When Mg2Sc2Cu3Zn (P-4m2) (with the lattice vectors of Mg2Sc2Au3Zn) is calculated with rev-vdW-DF2, the near-Fermi-level density of states (DOS, window half-width ≈ 0.2 eV) is 0.728 states/eV per atom. When Zr3AlC (Pm-3m) is calculated with HSEsol, the near-Fermi-level density of states (DOS, window half-width ≈ 0.2 eV) is 0.333 states/eV per atom. When IrPt2Ag (Pmmm) (on the lattice of IrPt2Cu) is calculated with DFT-r2SCAN, the near-Fermi-level density of states (DOS, window half-width ≈ 0.2 eV) is 1.009 states/eV per atom and the mean carrier speed at the Fermi energy is 3.019 10⁵ m/s. We ran DFT-r2SCAN on NbRh2Zn (Fm-3m) and found that its near-Fermi-level density of states (DOS, window half-width ≈ 0.2 eV) is 0.733 states/eV per atom, its mean carrier speed at the Fermi energy is 2.811 10⁵ m/s, its direction-averaged Drude plasma frequency is 3.409 eV and its ρ × λ (directional average) is 13.44 10⁻¹⁶ Ω m². We ran optPBE-vdW on VPt2Ag (P4/mmm) and found that its near-Fermi-level density of states (DOS, window half-width ≈ 0.2 eV) is 0.813 states/eV per atom and its mean carrier speed at the Fermi energy is 4.235 10⁵ m/s. We ran HSE12+SOC on ZrSnTe4 (P3m1) and found that its near-Fermi-level density of states (DOS, window half-width ≈ 0.2 eV) is 0.117 states/eV per atom. We ran DFT-r2SCAN on Ti4MoPd3 (P4/mmm) and found that its near-Fermi-level density of states (DOS, window half-width ≈ 0.2 eV) is 1.102 states/eV per atom. We ran OFR2 on La2CaAl (P4/mmm) and found that its near-Fermi-level density of states (DOS, window half-width ≈ 0.2 eV) is 1.421 states/eV per atom and its mean carrier speed at the Fermi energy is 2.251 10⁵ m/s. We ran DFT-PBEsol on Pt2Mo-type VNi2 (Immm) (+1.6% biaxial strain in the (010) plane, other dimensions held) and found that its near-Fermi-level density of states (DOS, window half-width ≈ 0.2 eV) is 0.892 states/eV per atom, its mean carrier speed at the Fermi energy is 3.322 10⁵ m/s, its total energy per atom referenced to zero strain is 8.363 meV atom⁻¹ and its mean in-plane stress σ∥ (positive = tensile) is 7.243 GPa. When Ti3Au (Cmcm) is calculated with DFT-HSE06, the near-Fermi-level density of states (DOS, window half-width ≈ 0.2 eV) is 0.493 states/eV per atom. We ran DFT-r2SCAN on Pt2B (P63/mmc) (+2.25% (0001) biaxial strain, out-of-plane dimension fixed) and found that its near-Fermi-level density of states (DOS, window half-width ≈ 0.2 eV) is 0.529 states/eV per atom, its total energy per atom referenced to zero strain is 18.17 meV atom⁻¹ and its mean in-plane stress σ∥ (positive = tensile) is 9.599 GPa. We ran rev-vdW-DF2 on TaIr (P4/mmm) and found that its near-Fermi-level density of states (DOS, window half-width ≈ 0.2 eV) is 0.729 states/eV per atom and its mean carrier speed at the Fermi energy is 6.463 10⁵ m/s. We ran DFT-r2SCAN on YbNi2Si2 (I4/mmm) (+1.5% (100) biaxial strain) (remark: doubtful: two programs disagree under PBEsol) and found that its near-Fermi-level density of states (DOS, window half-width ≈ 0.2 eV) is 1.353 states/eV per atom. When FeTaF6 (Fm-3m) is calculated with mBEEF, the near-Fermi-level density of states (DOS, window half-width ≈ 0.2 eV) is 0.635 states/eV per atom, the spin polarization near EF is -100 % and the maximum site-projected spin moment is 3.576 Bohr magnetons. We ran DFT (LDA) on Zr2AlC (P63/mmc) (with the lattice vectors of Ta2AlC) and found that its near-Fermi-level density of states (DOS, window half-width ≈ 0.2 eV) is 0.733 states/eV per atom. We ran r2SCAN+D3(BJ) on antiperovskite Sc3InN (Pm-3m) (-2% uniaxial strain along [111]) and found that its near-Fermi-level density of states (DOS, window half-width ≈ 0.2 eV) is 0.457 states/eV per atom, its total energy per atom referenced to zero strain is 4.994 meV atom⁻¹ and its longitudinal stress in uniaxial tension (+) or compression (−) is -4.645 GPa.